Simulation summary

- layer of atomic F on the Si-terminated tetragonal WSi2(112) surface, 9.7 F atoms/nm²: r2SCAN+rVV10 on rescaled rev-vdW-DF2 geometries (remark: the same calculation in rev-vdW-DF2 missed its lab check on pure metals; metastable, as a structure with another adatom moved lies lower) mean adsorption energy per F atom, F taken from gaseous HF minus ½ H2, negative if exothermic -1.41 eV